B substituting for Ga or In at the In0.5Ga0.5As/InP(001) interface, 1.43 x 10^14 cm^-2 by r2SCAN → ΔE (substituting for Ga in bulk In0.5Ga0.5As, relative to the main interface site) 0.17 eV
β-Si3N4/Si(111) interface with interstitial H, 1.95 x 10^14 cm^-2 by r2SCAN (remark: energies inside the insulator are largely the cost of charging the slab; an idealized interface; this method failed its lab check) → energy of an interstitial in bulk Si relative to the main interface site 1.75 eV, E_rel of the interface interstitial vs. the main interface site 0.00 eV, energy of an interstitial impurity in the bulk-like region of β-phase Si3N4 with respect to the main interface site 2.44 eV
substitutional Sb on Ge or Si sites at the Ge/Si(110) interface, 1.59 x 10^14 cm^-2 by r2SCAN → energy difference ΔE for Si-site substitution in bulk-like Si, measured from the main interface site -0.03 eV, energy change on moving the impurity from the main interface site to a lattice site in the fifth silicon atomic layer -0.02 eV, energy at the substitutional site in the third Si atomic layer relative to the main interface site 0.00 eV, substitutional impurity energy in the second atomic plane of silicon, referenced to the principal interface site 0.03 eV, energy with respect to the main interfacial site when replacing Si in the first atomic layer of silicon 0.05 eV, energy with respect to the main interfacial site when replacing Ge in the first atomic layer of germanium 0.02 eV
Cl_i at the In0.25Ga0.75N/GaN(0001) heterointerface, 2.85 x 10^14 cm^-2 by r2SCAN → energy of an interstitial in GaN away from the interface, relative to the main interface site 1.20 eV, E_rel of the interface interstitial vs. the main interface site 0.00 eV, energy of an interstitial in In0.25Ga0.75N away from the interface, relative to the main interface site 0.28 eV
In substituting for Ge or Si at the SiO2/Si0.75Ge0.25(001) interface, 1.66 x 10^14 cm^-2 by HSE06 (remark: energies inside the insulator are largely the cost of charging the slab; an idealized interface; this method failed its lab check) → ΔE (substituting for Si in bulk Si0.75Ge0.25, relative to the main interface site) 0.12 eV, energy relative to the main interface site (Si site, third atomic layer of Si0.75Ge0.25) -0.02 eV, energy relative to the main interface site (Ge site, third atomic layer of Si0.75Ge0.25) 0.00 eV
Mg in place of In at the interface of TiN(001) on InP(001), 1.43×10¹⁴ per cm² by HSE06 (remark: a nearly equal site gives another shift; a lone dopant may differ; an idealized interface; the same calculation in r2SCAN failed its lab check on Si and Ge) → ΔE (substituting for In in bulk InP, relative to the main interface site) 0.81 eV, energy difference ΔE when replacing In in the fourth InP atomic layer, measured from the main interface site 0.14 eV, energy change on moving the impurity from the main interface site to the In site in the second atomic layer of InP 0.00 eV
Ga substituting for Al or In at the In0.5Al0.5As/InP(001) interface, 1.43 x 10^14 cm^-2 by HSE06 → ΔE (substituting for In in bulk InP, relative to the main interface site) 0.03 eV, energy relative to the main interface site (In site, third atomic layer of InP) 0.00 eV, energy difference ΔE for In-site substitution in the first InP atomic layer, measured from the main interface site 0.01 eV, ΔE (substituting for Al in bulk In0.5Al0.5As, relative to the main interface site) 0.05 eV
Cl_i at the In0.5Ga0.5P/GaAs(001) heterointerface, 1.56 x 10^14 cm^-2 by r2SCAN → energy of an interstitial in GaAs away from the interface, relative to the main interface site 0.48 eV, E_rel of the interface interstitial vs. the main interface site 0.00 eV, energy of an interstitial in In0.5Ga0.5P away from the interface, relative to the main interface site -0.10 eV
B substituting for Ga or In at the In0.5Ga0.5P/GaAs(001) interface, 1.56 x 10^14 cm^-2 by r2SCAN → ΔE (substituting for Ga in bulk GaAs, relative to the main interface site) 0.09 eV, relative energy when substituting for Ga in the 8th GaAs atomic layer (main interface site = 0) 0.08 eV, energy difference ΔE when replacing Ga in the fourth GaAs atomic layer, measured from the main interface site 0.01 eV, energy change on moving the impurity from the main interface site to the Ga site in the second atomic layer of GaAs 0.04 eV, energy difference ΔE for In-site substitution in the first In0.5Ga0.5P atomic layer, measured from the main interface site 0.14 eV, energy difference ΔE for Ga-site substitution in the first In0.5Ga0.5P atomic layer, measured from the main interface site 0.00 eV
Br_i at the GaP/Si(001) heterointerface, 1.69 x 10^14 cm^-2 by HSE06 → energy of an interstitial in bulk Si relative to the main interface site 0.30 eV, E_rel of the interface interstitial vs. the main interface site 0.00 eV, energy of an interstitial in GaP away from the interface, relative to the main interface site 0.47 eV
P in place of Si at the interface of C54-TiSi2(311) on Si(111), 1.3×10¹⁴ per cm² by HSE06 (remark: the contact is strongly strained; an idealized interface; the same calculation in r2SCAN failed its lab check) → energy difference ΔE for Si-site substitution in bulk-like Si, measured from the main interface site 1.05 eV, energy at the substitutional site in the third Si atomic layer relative to the main interface site 0.59 eV, substitutional site energy on the Si site in the first atomic layer of C54-TiSi2, relative to the main interface site 0.00 eV, segregation-profile energy at the Si site in the bulk-like region of C54-TiSi2, zero at the main interface site 0.23 eV
As substituting for Ge or Si at the SiO2/Si0.5Ge0.5(001) interface, 1.62 x 10^14 cm^-2 by r2SCAN (remark: energies inside the oxide are probably several eV too high; an idealized interface; this method failed its lab check) → ΔE (substituting for Si in bulk Si0.5Ge0.5, relative to the main interface site) 0.13 eV, ΔE (substituting for Ge in bulk Si0.5Ge0.5, relative to the main interface site) 0.05 eV, substitutional impurity energy on the germanium site in the sixth atomic plane of Si0.5Ge0.5, referenced to the principal interface site 0.09 eV, energy relative to the main interface site (Ge site, third atomic layer of Si0.5Ge0.5) 0.14 eV, energy change on moving the impurity from the main interface site to the Ge site in the second atomic layer of Si0.5Ge0.5 0.00 eV, energy change on moving the impurity from the main interface site to the Si site in the second atomic layer of Si0.5Ge0.5 0.12 eV